Calculated properties

[r2SCAN] In1 P1 [F-43m, no. 216], Ti_In at the P core of the 90° Shockley partial dislocation, Burgers vector 1/6⟨112⟩, line along ⟨110⟩, glide plane (111), core structure: glide set, with the double-period reconstruction, one defect per 16.7 Å of line (remark: not checked against measurements): transition level above the bulk valence band (+1/0, at the core) = 0.58 eV, transition level above the bulk valence band (0/-1, at the core) = 0.79 eV, transition level above the bulk valence band (+1/0, in the bulk) = 0.66 eV